DFT results

- InGaZnO4 quenched into the amorphous state at 270 K ps⁻¹, O atom (bonded to 2 Ga and 1 Zn; 3.41 Å from the defect) at an O vacancy holding one H (charge -1; as H on metal; the missing O was bonded to 1 In and 3 Zn; nearest metals In at 1.6 Å, In at 1.8 Å, Zn at 2.0 Å, Zn at 3.6 Å and In at 3.9 Å): r2SCAN (remark: such values missed their lab check; a learned potential made the glass; metals trap two of the electrons, and in HSE06 such forms are almost never as stable as charge +1; includes a lasting rearrangement of the glass) quadrupole coupling C_Q of ¹⁷O 5.61 MHz, field-gradient asymmetry η 0.15